DFT results

At the r2SCAN ΔSCF level, Be on Ga's site next to interstitial Be in wurtzite GaN (P63mc) (charge +1, atom: Be with 3 N at 1.59 to 1.77 Å and 1 Be at 1.90 Å, part of the defect) (remark: such values missed their lab check, which had only other elements) shows a Be 1s BE shift referenced to the beryllium-on-gallium defect with charge -1 of 1.52 eV.
According to harmonic transition-state theory on optB88-vdW//rev-vdW-DF2, the surface reaction SiHI3* → SiHI2* + I* on nickel-terminated δ-Ni2Si(100) (axes b < a < c) precovered with 15.3 silicon atoms/nm² (lateral cell area: 1.05 nm²) (remark: the same calculation in rev-vdW-DF2 missed its lab check on clean surfaces' barriers) has a base-10 logarithm of the forward reaction rate constant in s⁻¹ at 200 °C of 7.9, a base-10 logarithm of the forward reaction rate constant in s⁻¹ at 300 °C of 8.7, a base-10 logarithm of the forward reaction rate constant in s⁻¹ at 400 °C of 9.3, a log10 of the reverse rate constant in s⁻¹ at 300 °C, per site at unit coverages of -1.1 and a log₁₀ of the surface reaction probability per collision from the gas phase at 300 °C of -1.1.
According to HSE06 on r2SCAN geometries, an O atom (bonded to 4 Zn; to 5 Zn without the defect; 1.98 Å from the defect) at an O vacancy (charge +2; the missing O was bonded to 4 Zn; nearest metals Zn at 2.0 Å, Zn at 2.2 Å, Zn at 2.6 Å, Zn at 2.9 Å and Zn at 3.3 Å) in Ga-Zn-O in the amorphous phase (Ga:Zn at. ratio 1:5) (remark: such values missed their lab check; a learned potential made the glass) has a ¹⁷O C_Q of 2.05 MHz.
At the ωB97X-D3(BJ) level, the gas-phase ligand exchange Ni(acac)2 + AlI3 → Ni(acac)I + Al(acac)I2 (acac: acetylacetonate) (remark: a ground state's spin is unsure) shows a distance between the Ni and O atoms of the reacting bond in the first reactant of 1.93 Å, a MBO of the reacting Ni–O bond in reactant 1 of 1.03 and a q(Ni) (Hirshfeld, reactant 1) of 0.42 e.
According to harmonic transition-state theory on rev-vdW-DF2, the reaction Si3H8* → SiH3SiH2SiH2* + H* on Si-terminated CoSi2(111) precovered with 2.7 Me-amd per nm² (1.49 nm² cell, Me-amd: N,N'-dimethylacetamidinate) (remark: this method missed its lab check on clean surfaces' barriers; the layer has a lower arrangement that the search missed) has a base-10 logarithm of the forward reaction rate constant in s⁻¹ at 200 °C of 4.4, a base-10 logarithm of the forward reaction rate constant in s⁻¹ at 300 °C of 5.6, a base-10 logarithm of the forward reaction rate constant in s⁻¹ at 400 °C of 6.5 and a common logarithm of the reaction probability per surface collision from the gas phase at 300 °C, layer blocking not included of -7.1.
At the transition-state theory on r2SCAN+rVV10 level, the reaction W-O + H2S → W-SH + H-O of one molecule with one W-O bond in amorphous WO3 (at one 1.93 Å bond picked as typical, with the attacked W bonded to 6 O, and the leaving O to 2 W at an angle of 109° to the bond) (remark: not checked against measurements; a learned potential made the glass; its cells are open ones, with large voids; the search is unsure in glasses with a metal; the attacked bond doesn't fully break; a higher saddle may lie on the way; no tunnelling or back reaction) shows a log10(k/s⁻¹) at 400 °C, with the molecule already next to the bond of 2.6, a base-10 logarithm of the per-bond reaction rate in s⁻¹ under equilibrium with the gas phase (p = 1 bar, T = 400 °C) of -0.1, a log10(k/s⁻¹) at 900 °C, with the molecule already next to the bond of 6.1 and a base-10 logarithm of the per-bond reaction rate in s⁻¹ under equilibrium with the gas phase (p = 1 bar, T = 900 °C) of 2.3.
At the r2SCAN ΔSCF level, the O atom (of those within 4 Å) whose 1s level changes most at interstitial H (charge -1) in Ga-Zn-O in the amorphous phase (Ga:Zn at. ratio 5:1) (remark: not checked against measurements; a learned potential made the glass; some sites include a lasting rearrangement of the glass; most sites probably have a lower form) shows a 1σ scatter in ΔE_B(O 1s) over 32 sites of 0.51 eV.
At the r²SCAN level, the (111) surface of Cu3Pt (Pm-3m) (L12 structure, 17.0 Å slab, relaxed in the 1×1 cell, cut between atomic planes 2.13 Å apart, with Cu and Pt outermost on both sides, for the outermost Cu atom) shows a z − z_bulk (z along the outward surface normal) of -0.02 Å, an in-plane shift Δr_∥ from the bulk lattice site of 0.03 Å, a q_Bader of 0.18 e and a shortest Cu-Cu interatomic distance of 2.559 Å.
At the r2SCAN on HSE06 geometries level, the tellurium-tin pair (Te_Si–Sn_Si) in diamond cubic silicon (charge +1, spin 1/2, about C3v symmetry, nucleus: Si with 4 Si at 2.35 to 2.36 Å, 3.62 Å from the atom with the most spin, mean of 6 alike) (remark: probably depends on the cell's size) shows a site spin magnetisation (Voronoi-cell integration) of 0.010 electrons.
At the r²SCAN level, an O atom (bonded to 1 In, 1 Ga and 2 Zn; 2.84 Å from the defect) at an O vacancy holding one H (charge +1; as H on metal; the missing O was bonded to 3 In and 1 Zn; nearest metals In at 2.0 Å, Zn at 2.0 Å, In at 2.3 Å, In at 2.4 Å and Ga at 3.2 Å) in amorphous mixed oxide of indium, gallium and zinc in the atomic proportions 2:1:1 (remark: not checked against measurements; a learned potential made the glass; without the cell's charged background, about 0.2 eV higher per unit of positive charge; with the core hole its sign may differ) shows an O 1s BE shift (initial state only) vs. mean O BE of the defect-free film of -0.22 eV and an initial-state oxygen 1s core-electron binding energy minus that of the same atom without the defect of 0.06 eV.
According to rev-vdW-DF2, the band of the rock of CH2 bonded to C and Si (mixed with the rock of CH2 bonded to two C; one mode per cell) at the reacting site after the step N-H* + Si(nPr)(OMe)3 → N-Si(nPr)(OMe)2* + MeOH on (0001) face of beta-Si3N4 carrying 6.0 NH2 sites and 6.0 NH sites per nm² (A_cell = 1.5 nm²) (remark: such values missed their lab check in r2SCAN+rVV10; the product may have lower forms) has a harmonic frequency of 668 1/cm.
At the r2SCAN+rVV10 level, a platinum interstitial (Pt_i) in arsenic selenide (#12) shows a shortest Pt–Se separation, defect charge +4 of 2.52 Å, a shortest Pt–As separation, defect charge +2 of 2.32 Å, a shortest Pt–As separation, defect charge 0 of 2.37 Å and a shortest Pt–Se separation, defect charge -2 of 2.42 Å.
According to HSE06, the hydrogen-lanthanum pair (H_i–La_Hf) in HZO (#7) (polar orthorhombic phase, Hf and Zr in alternate (001) planes, charge +1, spin 1/2, about C1 symmetry, nucleus: O with 1 O at 2.07 Å, 1 Hf at 2.09 Å, 1 Zr at 2.11 Å and 1 La at 2.31 Å, with the most spin) (remark: a lower, rearranged state exists) has an isotropic ¹⁷O hyperfine constant A_iso of -60.3 MHz, an A_dip(¹⁷O) (A∥ = A_iso + 2A_dip) of -85.5 MHz, a C_Q(¹⁷O) of -8.83 MHz, a nuclear quadrupole coupling asymmetry η of 0.38, a site spin magnetisation (Voronoi-cell integration) of 0.518 electrons and a s-projected spin magnetization within the atom's PAW sphere of 0.011 electrons.
According to r²SCAN, O vacancy close to the GaN(0001)/Al2O3 interface (1.1 Å into amorphous Al2O3 from interface 2 (N face, (000-1), of GaN)) (remark: one site in one model; one charge is only metastable; the glass itself may hold the carrier; the defect moves or rebonds away from this site; a lower structure may be missing; the same calculation in HSE06 missed its lab check) has a (+2/0) charge transition level above the VBM of GaN of 2.45 eV.
At the HSE06 level, a-ZrO2/a-Al2O3 interface with a nearby oxygen vacancy (layer: amorphous ZrO2, distance from interface 1: 0.6 Å, bonded atoms: 3 Zr) (remark: one site in one model; not converged with the cell's size; a lower structure may be missing; this method missed its lab check; includes rebonding) shows an E − E_V of amorphous ZrO2 for the vertical +2 → +1 transition of 5.01 eV, a Franck-Condon shift in the final state of the +2 → +1 charge transition of 1.01 eV, an E − E_V of amorphous ZrO2 for the vertical +1 → +2 transition of 2.61 eV, a Franck-Condon shift in the final state of the +1 → +2 charge transition of 1.39 eV and a total mass-weighted displacement, +2/+1 of 3.6 amu^½ Å.
At the PBEsol on HSE06 geometries level, a magnesium-for-germanium substitution (Mg_Ge) in α-quartz germania (charge +1, spin 3/2, about C2 symmetry, nucleus: O with 2 Ge at 1.73 to 1.75 Å, 2.68 Å from the atom with the most spin, mean of 2 alike) (remark: a lower, rearranged state exists; the ground state is unsure) shows an isotropic ¹⁷O hyperfine constant A_iso of -0.68 MHz, an A_dip(¹⁷O) (A∥ = A_iso + 2A_dip) of -5.74 MHz, a C_Q(¹⁷O) of -6.30 MHz and a site spin magnetisation (Voronoi-cell integration) of 0.104 electrons.
At the ωB97M-V/C-PCM//B3LYP-D4 level, the Si(OH)3-Si(SiH3)(GeH3)2 SiGe cluster model with its Si-Si bond oxidized by HO2⁻ in aqueous solution (3 additional explicit water molecules, 1 M etchant, stepwise oxidation) (remark: this method missed its lab check; the change with temperature is unreliable) shows a log10 of the per-bond transition state theory rate in s⁻¹ at 80 °C in 1 M etchant of 7.8.
According to PBEsol on rescaled r2SCAN geometries, I at a vacancy trap on the Ti sublattice of Al1 N2 Ti1 (#141) (I with 6×N and 3×Ti neighbours, one Al shifted from its own site to an Ti site) (remark: not checked against measurements; the small cell strains the interstitial, raising its energy; the lone vacancy reconstructs, with one Al atom moved from its own site to a site of Ti) has a binding energy E_b between the vacancy and the I interstitial (zero-point vibrations omitted, positive if binding is favourable) of 4.71 eV and a zero-point-corrected vacancy binding energy E_bind of interstitial I (ZPE from r2SCAN, positive when binding is favorable) of 4.72 eV.
According to ωB97M-V/SMD//B3LYP-D4, the third transition state in the aqueous cleavage of the Si-Si bond of SiH(OSiH3)(SiH3)-SiH3 (a cluster model of silicon's native oxide) by F⁻ with NH4⁺ (3 further explicit waters, etchant at 1 mol/L, its parts already together, associative path; at this point: 2 H transfers) has a charge of the central Si in Knizia's intrinsic atomic orbital scheme of 1.27 e and an IAO atomic charge on the departing Si atom of 0.02 e.
At the r2SCAN+rVV10 level, the reaction Si-O + HF → Si-F + H-O of one molecule with one Si-O bond in amorphous Na2Si2O5 (at one 1.57 Å bond picked for a low transition state, with the attacked Si bonded to 4 O, and the leaving O to 1 Si and 3 Na at angles of 94°, 99° and 127° to the bond) (remark: this method missed its lab check on reaction energies; a learned potential made the glass; other bonds change too; the search is unsure in glasses with a metal; the attacked bond doesn't fully break) shows an energy of reaction from the separated gas molecule and glass, negative when energetically favored of -1.19 eV.
According to HSE06, the yttrium-yttrium pair (Y_Hf–Y_Hf) in hafnium orthosilicate (#141) (most stable configuration of each charge state) (remark: not checked against measurements) has an ε(0/-) − E_v of 0.53 eV, a shift per unit pressure of the (0/-1) defect level measured from the valence band edge, E_T − E_V of -2 meV/GPa and a rate of change with pressure of E_C − E_T for the (0/-1) level of 26 meV/GPa.
According to r²SCAN, a carbon interstitial (C_i) in iridium dioxide (#136) (another low-energy site, C kicks out an O and takes its site, C next to 1 O, host O displaced off lattice sites, 0.46 Å from the nearest ideal O site) has a d_min(C-O) of 1.26 Å.
According to LAK on r2SCAN geometries, an O atom (bonded to 3 Ga; to 2 Ga and 1 Zn without the defect; 3.90 Å from the defect) at an O vacancy (charge +2; the missing O was bonded to 2 Ga and 1 Zn; nearest metals Ga at 1.6 Å, Ga at 2.4 Å, Zn at 2.7 Å, Ga at 3.0 Å and Ga at 3.5 Å) in amorphous In-Ga-Zn oxide (In:Ga:Zn = 1:4:1) (remark: such values missed their lab check; a learned potential made the glass; includes a lasting rearrangement of the glass) has a ¹⁷O C_Q of 5.51 MHz.
At the r2SCAN+rVV10 level, Be-Ge co-doped h-BN-like GaN (25% Be, 25% Ge of cation sites), constrained to be planar (stress-free, Ga24Be12Ge12N48 SQS supercell, one configuration) shows an average QTAIM atomic charge of Ga of 1.69 e, an average QTAIM atomic charge of Be of 1.74 e, an average QTAIM atomic charge of Ge of 2.08 e and an average QTAIM atomic charge of N of -1.80 e.